DFT results

Crystal  Space group  Case  Method  Result
La₃Pt₄Zn₄  #12  -  HSEsol  density of states within about 0.4 eV of the Fermi level 0.425 states/eV per atom
WTiSiC3  P3m1  (11-20) surface, 4.7 Å film  r2SCAN  mean distance to the nearest neighbour 1.893 Å; distance between the film's outermost nuclei 3.342 Å; shortest distance between two atoms 1.783 Å